{"formula": "orthorhombic IrPtO4", "sg": "Cmmm, no. 65", "xc": "DFT-PBE", "volume [Å³ per atom]": 11.0}